Calculated properties

ScRh2PtB in P4/mmm; MS2; density of states within about 0.2 eV of the Fermi level: 0.054 states/eV per atom
antifluorite disodium sulfide in Fm-3m; DFT (PBEsol); formation energy: -1.07 eV per atom [experimental value: formation enthalpy -373.2 kJ/mol (298 K)]